Computed values

Hf(NMe2)4 adsorbed on hydroxylated monoclinic HfO2(001), with 7.6 bridging OH per nm², coverage 0.95 per nm², intact by r2SCAN+rVV10 (remark: not checked against measurements; at best metastable, as a reacted form is lower in r2SCAN+rVV10) => adsorption energy (negative if bound) -2.41 eV
SiH3(NMe2) adsorbed on α-cristobalite SiO2(101) with 4.9 F per nm², coverage 0.61 per nm², intact by ωB97M-V//r2SCAN+rVV10 (remark: not checked against measurements) => adsorption energy (negative if bound) -0.42 eV
InMe3 adsorbed on hydroxylated wurtzite ZnO(0001), with 5.6 bridging OH per nm², coverage 0.92 per nm², intact by RPBE-D3//r2SCAN+rVV10 (remark: not checked against measurements; the slab has an unscreened polarization field; at best metastable, as a reacted form is lower in r2SCAN+rVV10; a bond of the surface opens) => adsorption energy (negative if bound) -1.50 eV
hexane adsorbed on hydroxylated α-Al2O3(0001), with 15.3 bridging OH per nm², coverage 0.73 per nm², intact by RPBE-D3//r2SCAN+rVV10 (remark: not checked against measurements) => adsorption energy (negative if bound) -0.66 eV
RuCp2 adsorbed on fluorinated bixbyite In2O3(111), with 3.4 bridging F per nm², coverage 0.56 per nm², intact by rev-vdW-DF2//r2SCAN+rVV10 (remark: not checked against measurements) => adsorption energy (negative if bound) -1.01 eV
SiH2(CH3)2 adsorbed on Mo(110) by optB88-vdW//rev-vdW-DF2 (remark: the same calculation in rev-vdW-DF2 missed its lab check; some starts fell apart, so it may be short-lived) => adsorption energy (negative if bound) -1.98 eV, formation energy (against CH4(g), SiH4(g) and H2(g)) -1.52 eV
HNMe2 adsorbed on a free monolayer of WSe2, coverage 0.66 per nm², intact by HSE06-D3//r2SCAN+rVV10 (remark: not checked against measurements) => adsorption energy (negative if bound) -0.48 eV
neopentane adsorbed on bare Cu(111), coverage 1.14 per nm², intact by r2SCAN+rVV10 (remark: this method missed its lab check) => adsorption energy (negative if bound) -0.44 eV
CO adsorbed on Ru(0001), with a full layer of H in fcc hollows, coverage 0.99 per nm², intact by vdW-DF2 (remark: not checked against measurements) => adsorption energy (negative if bound) -0.47 eV
H2S/β-Si3N4(0001) adsorption system with site densities of 6.0 per nm² for OH and 6.0 per nm² for NH, coverage 0.67 per nm², intact by CCSD(T)-corrected RPA+rSE//r2SCAN+rVV10 (remark: not checked against measurements; the surface is metastable, as it has a lower form) => adsorption energy (negative if bound) -0.30 eV
N2O adsorbed on bare Rh(111), coverage 1.01 per nm², intact by vdW-DF2 (remark: the same calculation in r2SCAN+rVV10 missed its lab check; at best metastable, as a reacted form is lower in r2SCAN+rVV10) => adsorption energy (negative if bound) -0.02 eV
O adatom on clean MgO(100), coverage 0.71 per nm² by ωB97M-V//r2SCAN+rVV10 (remark: not checked against measurements) => adsorption energy (negative if bound) -2.06 eV, adsorption energy (against half a free O2 molecule) 0.62 eV
SF4/Si(100)-(2×1)-Cl (one Cl bonded to each dimer atom), coverage 0.85 per nm², intact by ωB97M-V//r2SCAN+rVV10 (remark: not checked against measurements; at best metastable, as a reacted form is lower in r2SCAN+rVV10) => adsorption energy (negative if bound) -0.24 eV
W(CO)6 adsorbed on a free monolayer of MoS2, coverage 0.72 per nm², intact by RPBE-D3//r2SCAN+rVV10 (remark: not checked against measurements) => adsorption energy (negative if bound) -0.43 eV
atomic F adsorbed on N/Ti-terminated TiN(100) by RPBE//rev-vdW-DF2 (remark: the same calculation in rev-vdW-DF2 missed its lab check) => adsorption energy (negative if bound) -5.14 eV, formation energy (against HF(g) and H2(g)) -1.46 eV
atomic N adsorbed on bare CoSi2(111), ending in a Si-Co-Si trilayer, coverage 0.91 per nm² by r2SCAN+rVV10 (remark: not checked against measurements; a bond of the surface opens) => adsorption energy (negative if bound) -5.41 eV, adsorption energy (against half a free N2 molecule) -0.62 eV